Computed values

cubic Pt₄Lu₃YSb₄ (space group P4̄3m, #215) by DFT-LDA -> ΔE_mix vs. F4̄3m YPtSb and F4̄3m LuPtSb 0.831 meV/atom